Computed values

1. DyAu2In (space group Fm-3m, cubic), Dy-site Lu, 1 in 8: MACE-MPA-0 (machine-learned potential) substitution energy 0.07 eV
2. 6R-TaS2 (space group R3m, rhombohedral), Ta-site Sn (site 2 of 2), 1 in 8: HSE06 (remark: doubtful: it includes the strain energy of another functional's geometry) substitution energy 4.38 eV
3. ordered MoVS1.5Se2.5 (space group P3m1, trigonal), vanadium-site Fe (next to 6 Se), 1 in 6: LDA (remark: doubtful: it includes the strain energy of another functional's geometry) substitution energy 0.67 eV
4. chalcopyrite CdGeP2, P-site Te, 1 in 16: GAM (remark: doubtful: it includes the strain energy of another functional's geometry) substitution energy 1.07 eV
5. La3RhIn3Si2 (space group P31m, trigonal), In-site Al, 1 in 9: r2SCAN+SOC (remark: doubtful: it includes the strain energy of another functional's geometry) substitution energy 0.03 eV
6. ordered Hf0.25Zr0.75Sb0.5P0.5 (space group P3m1, trigonal), P-site S (next to 3 Hf and 3 Zr), 1 in 8: r2SCAN+SOC (remark: doubtful: it includes the strain energy of another functional's geometry) substitution energy -0.11 eV
7. Ba2ScPd4Sb3 (space group C222), Sr substituting for Ba, 1 in 6: HSE06 substitution energy 0.03 eV
8. Mg13Ag2 (space group P-1), Cu substituting for Ag, 1 in 6: PET-OMat-S (machine-learned potential) substitution energy 0.39 eV
9. PbSe2 (space group I4/mcm, tetragonal), Pb-site Be, 1 in 8: PET-OMat-S (machine-learned potential) substitution energy 0.86 eV
10. bixbyite In2O3 (space group Ia-3), Cr substituting for In (site 1 of 2), 1 in 16: PBEsol substitution energy -0.46 eV
11. Pt2Ni3CuAl6 (space group Cm, monoclinic), Pt-site Ag (next to 8 Al, 1 Cu, 4 Ni and 1 Pt), 1 in 6: r2SCAN substitution energy 2.37 eV
12. In7AlP2Sb6 (space group Pm), Sn substituting for P (next to 4 In), 1 in 4: MS0 (remark: doubtful: it includes the strain energy of another functional's geometry) substitution energy 0.58 eV